Computed values

compound; symmetry; case; functional; ΔE_ads of undissociated H2O (relaxed and computed with an ML potential) [eV]
tetragonal palladium mercury phosphide (Pd5HgP); P4/mmm; (001) surface plane; PET-MAD; -0.46
trigonal titanium niobium nitride (Ti3Nb2N6); P-3m1; (0001) surface plane; PET-MAD; -0.74
V5WO12; Cmmm; (010) surface; PET-MAD; -1.05
rhombohedral calcium zirconium phosphide (CaZrP2); R-3m; (10-14) surface plane; PET-MAD; -0.69
orthorhombic CoTeSe; Pca21; (010) surface plane; PET-MAD; -0.22
cubic calcium copper gold oxide (CaCu4Au3O12); Im-3; (110) surface plane; PET-MAD; -1.02
cubic iridium molybdenum oxide (Ir2Mo3O12); P213; (210) surface plane; PET-MAD; -0.81
V2Ag6C; P-3m1; (0001) surface; PET-MAD; -0.26
hexagonal lithium cobalt germanide (LiCo6Ge6); P6/mmm; (10-11) surface plane; PET-MAD; -0.77
cubic iron cobalt aluminum silicide (FeCoAlSi); F-43m; (110) surface plane; PET-MAD; -0.54
hexagonal cobalt gallium germanide (Co3GaGe2); P6/mmm; (0001) surface plane; PET-MAD; -0.17
trigonal strontium calcium aluminum carbide (SrCa2Al6C6); P-31m; (2-1-11) surface plane; PET-MAD; -0.88